Simulation summary

Compound; Functional; Specific grain boundary resistance [fΩ m²]
(100) twist grain boundary (Σ = 5) in copper with one vacancy each on the large-volume and small-volume sites; LDA (SIESTA, on a learned potential's structure, single-ζ); 0.222
Σ5(210) GB in copper (second configuration) containing interstitial carbon at site 1, interstitial oxygen at sites 2 and 3, and substitutional carbon at the expanded site; r2SCAN (CP2K, on a learned potential's structure); 1.982
S-doped Cu Σ17(223) grain boundary (structure II, open substitutional site); r2SCAN (our DFT code, on a learned potential's structure); 0.55
Σ19(116) boundary in copper with carbon occupying both interstice 1 and the spacious substitutional site; r2SCAN (our DFT code, on a learned potential's structure, mesh ang: 28, transmission mesh ang: 130); 0.395